First-principles data

Within DFT-PBEsol, Zr2CrMnCo2 (space group Cmcm) (+3% biaxial strain in the (100) plane, other dimensions held) (remark: doubtful) is found to have a net moment of 0.1 μB per atom.
HfTi2VO8 (hafnium titanium vanadium oxide) (space group C222) (biaxially strained by +1.6% in the (100) plane) was studied in DFT (LDA), where its net moment equals 0.1 μB per atom.